Computed values

At the r2SCAN meta-GGA level, Nb3Al [Pm-3n] (remark: not checked against measurements) shows a ballistic conductance per cross-sectional area of the bulk crystal for [010] transport at room temperature of 0.964 ×10¹⁵ S/m².
According to RPBE on rescaled r2SCAN geometries, OsSi [Pm-3m] (remark: not checked against measurements) has a ballistic conductance per cross-sectional area of the bulk crystal for [110] transport at room temperature of 0.481 ×10¹⁵ S/m².
At the PBEsol + non-self-consistent spin-orbit coupling on rescaled r2SCAN geometries level, Os₂Al₃ [I4/mmm] (remark: not checked against measurements) shows a ballistic conductance per cross-sectional area of the bulk crystal for [010] transport at room temperature of 0.565 ×10¹⁵ S/m².